Computed values

Zr4N4Cl3Br, neutral bromine antisite on the chlorine site (Br_Cl) (site 2 of 2) in a sheet, 36-atom simulation cell, with respect to the elemental phases by r²SCAN+D3(BJ) (remark: doubtful: it includes the strain energy of another functional's geometry) → formation energy 0.40 eV
spinel Sn3N4, neutral tin vacancy (V_Sn) (6-fold site), N-rich environment, 28 atoms per supercell by PET-OMat-S+D3(BJ) (machine-learned potential) → formation energy 7.84 eV
α-PbO2-type GeO2, neutral hydrogen at an interstitial site (H_i), Ge-rich environment, 24 atoms per supercell by PBE+D3 (remark: doubtful: it includes the strain energy of another functional's geometry) → formation energy 1.35 eV
GaTe, neutral gallium vacancy (V_Ga) in a sheet, Te-rich environment, 36 atoms per supercell by RPBE (remark: doubtful: it includes the strain energy of another functional's geometry) → formation energy 1.40 eV